{"compound": "GaIn2As3", "space_group": "P3m1, no. 156", "system": "(0001) plane strained biaxially by +1.5%", "method": "PBEsol", "volume [Å³/atom]": 26.9}
{"compound": "β-silicon nitride", "system": "(0001) plane strained biaxially by +0.75%", "method": "PBEsol", "calculated band gap [eV]": 4.23, "experiment": "unstrained Si3N4 (amorphous): band gap 5.0 eV (stoichiometric)"}
{"compound": "WTe2 (tungsten telluride)", "system": "2D sheet, uniaxial strain of -0.8% in the sheet plane, transverse to the shortest primitive vector", "method": "CHGNet 0.3.0 (machine-learned potential)", "lowest optical phonon at the zone centre (negative if imaginary) [cm⁻¹]": 83.98}
{"compound": "tausonite (strontium titanium oxide)", "system": "+1% [110] uniaxial strain", "method": "rigid-ion Morse (force field)", "lowest optical phonon at the zone centre (negative if imaginary) [cm⁻¹]": 163.3}
{"compound": "TiGe", "space_group": "F-43m, no. 216", "method": "PBE", "volume [Å³/atom]": 25.1}
{"compound": "Ti4CN3", "space_group": "P-3m1", "method": "MACE-MPA-0 (machine-learned potential)", "volume [Å³/atom]": 9.9}
{"compound": "Mo3Si3C5", "space_group": "Cm, no. 8", "method": "r²SCAN+rVV10", "remark": "doubtful: it includes the strain energy of another functional's geometry", "formation energy [eV/atom]": 0.37}
{"compound": "ordered In0.5Ga0.5S", "space_group": "P6_3mc, no. 186", "method": "PET-OMAD-S+D3(BJ) (machine-learned potential)", "elastic constant C44 [GPa]": 13.63}
{"compound": "ordered SnSe0.75S0.25", "space_group": "Pm-3m, no. 221", "method": "MACE-MPA-0 (machine-learned potential)", "longitudinal speed of sound in a polycrystal [km/s]": 3.674, "transverse speed of sound in a polycrystal [km/s]": 1.876, "elastic Debye temperature [K]": 208.3}
{"compound": "Mn2BiScO6", "space_group": "R3, no. 146", "system": "+3.6% [0001] uniaxial strain", "method": "PBEsol", "volume [Å³/atom]": 11.6}
{"compound": "hcp technetium", "method": "PBEsol", "density [g/cm³]": 11.63, "mean distance to the nearest neighbour [Å]": 2.686, "lattice constant a [Å]": 2.723, "lattice constant c [Å]": 4.357, "mean distance from the Tc site to its 12 nearest neighbours [Å]": 2.704, "experiment": "density 11.5 g/cm³ (hex), a = 2.75, c = 4.4 Å (hcp, 298 K)"}
{"compound": "CoMoZrSi2", "space_group": "I-4m2, no. 119", "method": "PBEsol", "volume [Å³/atom]": 14.9}
{"compound": "manganese(II) titanate-II", "system": "(0001) plane strained biaxially by -1.5%", "method": "MACE-MPA-0 (machine-learned potential)", "energy relative to the unstrained cell [meV/atom]": 5.290, "mean in-plane stress, positive in tension [GPa]": -4.973}
{"compound": "ZrHfSi2", "space_group": "Pmc21", "method": "PBE", "density [g/cm³]": 7.754, "mean distance to the nearest neighbour [Å]": 2.601, "lattice constant a [Å]": 3.797, "lattice constant b [Å]": 5.284, "lattice constant c [Å]": 6.958, "mean distance from the Hf site to its 7 nearest neighbours [Å]": 2.775}
{"compound": "HfPbO2S", "space_group": "P4/mmm, no. 123", "system": "pressure: 15 GPa", "method": "optB88-vdW", "volume [Å³/atom]": 15.8}
{"compound": "Sn4C3Ge", "space_group": "P3m1, no. 156", "method": "rev-vdW-DF2", "volume [Å³/atom]": 19.0}
{"compound": "Ti3C2Ge", "space_group": "P6_3/mmc, no. 194", "system": "ε_biax = +2.4% in the (0001) plane, all other strains zero", "method": "PBE", "mean distance to the nearest neighbour [Å]": 2.253, "shortest distance from C to its first shell of neighbours [Å]": 2.119, "longest distance from C to its first shell of neighbours [Å]": 2.236}
{"compound": "InBN2", "space_group": "P3m1", "method": "LDA", "remark": "doubtful: the cell is unstable against strain in DFT", "elastic constant C11 [GPa]": 135.4, "elastic constant C12 [GPa]": 249.9, "elastic constant C13 [GPa]": 111.9, "elastic constant C33 [GPa]": 587.1, "elastic constant C44 [GPa]": 59.09}
{"compound": "ordered AuAl0.25Ga0.75O2", "space_group": "P-3m1, no. 164", "method": "MACE-MPA-0 (machine-learned potential)", "lowest optical phonon at the zone centre (negative if imaginary) [cm⁻¹]": 25.42}
{"compound": "ordered Ga0.5Al0.5P", "space_group": "P-4m2, no. 115", "system": "(001) plane strained biaxially by +1%", "method": "LDA", "mean electronic relative permittivity": 9.888, "long-wavelength refractive index (mean over directions)": 3.145}
{"compound": "ordered AlP0.5As0.5", "space_group": "Cm, no. 8", "system": "(001) plane strained biaxially by -1.6%", "method": "GFN1-xTB (tight binding)", "energy relative to the unstrained cell [meV/atom]": 5.138, "mean in-plane stress, positive in tension [GPa]": -2.456}
{"compound": "FeGa2S4", "system": "sheet, +1.5% biaxial strain in its plane", "method": "PBEsol", "work function [eV]": 4.37}
{"compound": "stannite-type HgCu2SiTe4", "system": "(001) plane strained biaxially by -3.6%", "method": "r²SCAN", "energy relative to the unstrained cell [meV/atom]": 15.94, "mean in-plane stress, positive in tension [GPa]": -2.602}
{"compound": "WCa2TeO8", "space_group": "I-4, no. 82", "method": "r²SCAN", "remark": "doubtful", "hole mass (harmonic mean over directions) [m_e]": 2.945}
{"compound": "WTaS4", "space_group": "P-6m2, no. 187", "system": "(0001) plane strained biaxially by -2%", "method": "PBE+D3(BJ)", "calculated band gap [eV]": 0.00}
{"compound": "rock-salt GeC", "space_group": "Fm-3m", "system": "+3% biaxial strain in the (001) plane", "method": "r²SCAN", "volume [Å³/atom]": 10.6}
{"compound": "wurtzite boron phosphide", "space_group": "P6_3mc, no. 186", "system": "ε_biax = +2% in the (0001) plane, all other strains zero", "method": "PBEsol+D3(BJ)", "mean electronic relative permittivity": 9.289, "experiment": "unstrained BP (F-43m): electronic permittivity 7.8 (300 K)"}
{"compound": "ordered Hf1.5Zr1.5Al3C5", "space_group": "P3m1, no. 156", "system": "(11-20) plane strained biaxially by +4.5%", "method": "r²SCAN", "density of states within about 0.4 eV of the Fermi level [states/eV per atom]": 0.089, "mean in-plane stress, positive in tension [GPa]": 17.61}
{"compound": "AlCuAu", "space_group": "P3m1, no. 156", "system": "pressure: 9 GPa", "method": "rev-vdW-DF2", "density of states within about 0.2 eV of the Fermi level [states/eV per atom]": 0.292, "mean Fermi velocity [10⁵ m/s]": 8.927}
{"compound": "ordered Zn0.5Mg0.5S0.5Se0.5", "space_group": "P3m1, no. 156", "system": "pressure: 1.5 GPa", "method": "PBEsol", "volume [Å³/atom]": 22.0}
{"compound": "Zn2Ga2Sr", "space_group": "Imm2, no. 44", "method": "LDA", "remark": "doubtful: it includes the strain energy of another functional's geometry", "formation energy [eV/atom]": -0.34}
{"compound": "Zn2AgCa", "space_group": "Fm-3m, no. 225", "method": "MACE-MPA-0 (machine-learned potential)", "shear modulus (Hill average) [GPa]": 5.41, "Young's modulus (Hill average) [GPa]": 15.57, "elastic constant C11 [GPa]": 48.49, "elastic constant C12 [GPa]": 40.33, "elastic constant C44 [GPa]": 6.53, "Poisson's ratio (Hill average)": 0.440}